{"compound": "Pd₃Ti₂", "space_group": "C2/m, monoclinic", "method": "optB88-vdW", "density of electronic states g(E) within roughly 0.4 eV on either side of the Fermi level [states/eV per atom]": 0.903}
{"compound": "RuCs₄O₄", "space_group": "I4/m, tetragonal", "system": "(1 0 0) facet, slab thickness = 12.8 Å", "method": "HISS", "remark": "not the ground state", "CBM depth below vacuum [eV]": 0.89}
{"compound": "In₃AuRh₂Y₃", "space_group": "P-62m, hexagonal", "system": "Cd_In, dopant: Cd, 16.7%", "method": "r2SCAN", "change in average atomic volume [%]": -0.165}
{"compound": "Sc₅CO₅", "space_group": "C2/m, monoclinic", "system": "(1 0 0) facet, slab thickness = 4.7 Å", "method": "HSEsol", "density of electronic states g(E) within roughly 0.2 eV on either side of the Fermi level [states/eV per atom]": 0.167}